When a neutral Sn-site vacancy (V_Sn) (site 1 of 2) in CsKCdSn [Amm2, #38] (relative to the pure elements, supercell of 32 atoms) is calculated with HSE06 (remark: doubtful: it includes the strain energy of another functional's geometry), the ΔEf is 1.3 eV.
We ran MACE-MPA-0 (machine-learned potential) on a neutral Mo-site vacancy (V_Mo) in ordered W0.5Mo0.5Pt [P4/mmm, #123] (relative to the pure elements, supercell of 32 atoms) and found that its ΔEf is 1.6 eV.
When a neutral Se interstitial in Cd7S5Se2 [I-4m2] (28-atom cell, from the pure elements) is calculated with LDA (remark: doubtful: it includes the strain energy of another functional's geometry), the ΔEf is 1.4 eV.
We ran r²SCAN+D3(BJ) on a neutral Se interstitial (Se_i) in Hf3Sn2Se5Te5 [P1, #1] (relative to the pure elements, supercell of 30 atoms) and found that its ΔEf is 0.6 eV.
We ran r²SCAN on a neutral Cu-site vacancy (V_Cu) in Zr2Pd2Cu2GaAl [P-4m2, #115] (relative to the pure elements, supercell of 32 atoms) and found that its ΔEf is 0.4 eV.
When a neutral H interstitial defect (H_i) in ordered Hf0.5Zr0.5O2 [I4_1/a, #88] (relative to the pure elements, supercell of 24 atoms) is calculated with r²SCAN, the ΔEf is 3.1 eV.
We ran GGA-PBEsol on a neutral Cr-site vacancy (V_Cr) in CrSnO2 [R-3m, #166] (relative to the pure elements, supercell of 28 atoms) and found that its ΔEf is 2.9 eV.
We ran GGA-PBEsol on a neutral Y-site vacancy (V_Y) in LaYO3 [P-6m2, #187] (relative to the pure elements, supercell of 30 atoms) and found that its ΔEf is 12.0 eV.
When a neutral Zn-site vacancy (V_Zn) (site 1 of 2) in ordered Cd0.25Zn0.75Te [P-4m2, #115] (relative to the pure elements, supercell of 32 atoms) is calculated with HSE06 (remark: doubtful: it includes the strain energy of another functional's geometry), the ΔEf is 3.3 eV.
We ran GGA-PBEsol on a neutral H interstitial defect (H_i) in Sc2IrPt [Cmmm, #65] (relative to the pure elements, supercell of 32 atoms) and found that its ΔEf is -0.1 eV.
We ran GGA-PBEsol on a neutral Zn-site vacancy (V_Zn) in ordered Hf0.5Ti0.5Zn [Fm-3m, #225] (relative to the pure elements, supercell of 32 atoms) and found that its ΔEf is 1.9 eV.
When a neutral Sb-on-Zr antisite (11-fold site) in Zr6SiSb2 [P31m] (27-atom cell, from the pure elements) is calculated with GGA-PBEsol, the ΔEf is 1.7 eV.
We ran PET-OMAD-S (machine-learned potential) on a neutral Pt-site vacancy (V_Pt) (next to 1 P) in Y2Pt6P [C2/m, #12] (relative to the pure elements, supercell of 36 atoms) and found that its ΔEf is 1.7 eV.
We ran r²SCAN on a neutral Yb-on-Cd antisite (6-fold site) in YbCd2 [P63/mmc] (36-atom cell, Yb-rich) and found that its ΔEf is 0.4 eV.
When a neutral C vacancy (next to 2 Mo and 4 Ta) in Ta2Mo4C3 [C2/m] (27-atom cell, from the pure elements) is calculated with GGA-PBEsol, the ΔEf is 2.1 eV.
When a neutral N interstitial defect (N_i) in CaRu6P4 [P-6m2, #187] (relative to the pure elements, supercell of 33 atoms) is calculated with HSE06 (remark: doubtful: it includes the strain energy of another functional's geometry), the ΔEf is 1.9 eV.
We ran GGA-PBEsol on a neutral Ta-site vacancy (V_Ta) in TaWMo3N5 [P3m1, #156] (relative to the pure elements, supercell of 40 atoms) and found that its ΔEf is 1.7 eV.
When a neutral Ni vacancy in TaNiSi [P-62m] (27-atom cell, from the pure elements) is calculated with GGA-PBEsol, the ΔEf is 2.3 eV.
We ran HSE06 on a neutral Ti-site vacancy (V_Ti) (next to 6 Au, 6 Ti and 2 Zr) in ordered Zr0.25Ti0.75Au [P4mm, #99] (relative to the pure elements, supercell of 32 atoms) (remark: doubtful: it includes the strain energy of another functional's geometry) and found that its ΔEf is 3.1 eV.
When a neutral H interstitial defect (H_i) in Cs2CuMnCl6 [I4/mmm, #139] (relative to the pure elements, supercell of 30 atoms) is calculated with OFR2 (remark: doubtful: it includes the strain energy of another functional's geometry), the ΔEf is 0.5 eV.
When a neutral Mg-on-Hf antisite in MgY2HfO6 [R3] (40-atom cell, from the pure elements) is calculated with HSE06 (remark: doubtful: it includes the strain energy of another functional's geometry), the ΔEf is 9.1 eV.
When neutral Ca on the Sb site (Ca_Sb) (site 3 of 3) in Ca2TiPd3Sb4 [P-4m2, #115] (relative to the pure elements, supercell of 30 atoms) is calculated with GGA-PBEsol, the ΔEf is 3.6 eV.
When a neutral Pd-site vacancy (V_Pd) in MgPdGa [P-6m2, #187] (relative to the pure elements, supercell of 36 atoms) is calculated with rev-vdW-DF2 (remark: doubtful: it includes the strain energy of another functional's geometry), the ΔEf is 1.8 eV.
When a neutral In-on-Sb antisite in CoNiInSb [Pmma] (32-atom cell, from the pure elements) is calculated with GGA-PBEsol, the ΔEf is 0.7 eV.